{"formula": "hexagonal Ru", "sg": "P6_3/mmc", "case": "step edge parallel to [0001] between (10-10) terraces, one-layer step derived from non-reconstructed vicinal (4-1-30), 9.4 Å terraces capped by a narrowly spaced plane pair, energetically preferred edge termination at the PBEsol level, its lowest-coordination site being Ru with 7 nearest neighbors, mean value for Ru atoms having 7 neighbors inside a 3.15 Å radius", "xc": "GGA-PBEsol", "outward relaxation perpendicular to the vicinal surface relative to the bulk-terminated position [angstrom]": -0.12, "average relative bond-length change Δd/d_bulk [%]": -1.8, "centre of the occupied d band (εd − EF) [eV]": -2.50}
{"formula": "N on O's site in amorphous InGaZnO4 (cooled at 3 K/ps)", "case": "at an O site originally bonded to Ga at 1.85 Å, Zn at 1.96 Å, In at 2.16 Å, In at 2.38 Å", "xc": "HSE06 (relaxed in HSE06)", "remark": "a learned potential made the glass; not checked against measurements, and a related check on crystals missed; one site in one model", "reaction energy ΔE for V_O (charge 0) + ½N2 → filled site (charge -1) with EF at the conduction band minimum (negative if favourable) [eV]": -0.36, "reaction energy ΔE for V_O (charge +2) + ½N2 → filled site (charge -1) with EF at the conduction band minimum (negative if favourable) [eV]": -2.06}
{"formula": "hexagonal La2O3", "case": "aluminum replacing lanthanum paired with a lanthanum monovacancy, lowest-energy configuration for each charge state", "xc": "DD-r²SCAN", "remark": "not checked against measurements", "minimum principal component of the elastic dipole tensor, charge state -3, Fermi level at the valence band maximum (positive for expansion) [eV]": -9.5, "middle eigenvalue of the elastic dipole tensor, charge state -3, EF at the valence band maximum (positive for lattice expansion) [eV]": -4.0, "maximum eigenvalue of the elastic dipole tensor Pij for q = -3 and EF = E_VBM (positive = expansive) [eV]": 1.3}
{"formula": "α-cristobalite SiO2(101) with 4.9 single Si-OH groups per nm²", "case": "reaction O-SiMe3* + OH → O-SiMe2(CH2)* + H2O (hydrogen abstraction by a radical; following O-H* + SiMe3(NMe2) → O-SiMe3* + HNMe2; the grafted Si is bonded to one O of the surface), 1.63 nm² slab cell", "xc": "HSE06-D3(BJ)//r²SCAN+rVV10", "remark": "not checked against measurements; no saddle was found", "overall barrier height, largest energy difference between any state and a later, higher one, counting desorption [eV]": 0.11}
{"formula": "NH adlayer on the Al/Co-terminated CoAl(110) surface", "case": "simulation cell of 0.91 nm² in the surface plane", "xc": "rev-vdW-DF2", "Φ at 8.8 adsorbates per nm² [eV]": 3.06, "adsorbate Bader charge, averaged over the adlayer, at 8.8 adsorbates/nm² [e]": -1.18, "Φ at 14.3 adsorbates per nm² [eV]": 2.90, "adsorbate Bader charge, averaged over the adlayer, at 14.3 adsorbates/nm² [e]": -1.16}
{"formula": "dissociative ionization of gaseous IrHF3 into IrHF2 + F⁺ + 2 e⁻ by electron impact", "xc": "CCSD(T)//ωB97X-D3(BJ)", "remark": "not checked against measurements", "thermochemical threshold at 0 K [eV]": 20.06}
{"formula": "amorphous indium gallium zinc oxide with an atomic ratio of In:Ga:Zn = 4:2:3", "case": "In atom (bonded to 6 O; 3.59 Å from the defect) at an O vacancy (charge +2; the missing O was bonded to 1 In, 1 Ga and 1 Zn; nearest metals Zn at 2.0 Å, Ga at 2.5 Å, In at 2.5 Å, Zn at 3.2 Å and Ga at 3.6 Å)", "xc": "r²SCAN", "remark": "not checked against measurements; a learned potential made the glass; without the cell's charged background, about 0.2 eV higher per unit of positive charge; with the core hole its sign may differ", "initial-state contribution to the In 1s binding energy shift from the average over In atoms in the defect-free film [eV]": 0.26, "In 1s BE shift (initial state only, same atom, defective minus pristine) [eV]": 0.26}
{"formula": "amorphous indium gallium zinc oxide with an atomic ratio of In:Ga:Zn = 2:1:1", "case": "O atom (bonded to 4 In; 2.69 Å from the defect) at an O vacancy holding one H (charge -1; as H on metal; the missing O was bonded to 1 In, 1 Ga and 1 Zn; nearest metals Zn at 1.9 Å, In at 2.2 Å, Ga at 2.4 Å, Ga at 3.0 Å and Ga at 3.4 Å)", "xc": "HSE06 on r²SCAN geometries", "remark": "such values missed their lab check; a learned potential made the glass; metals trap two of the electrons, and in HSE06 such forms are almost never as stable as charge +1; includes a lasting rearrangement of the glass", "C_Q (e²qQ/h) of ¹⁷O [MHz]": 2.19}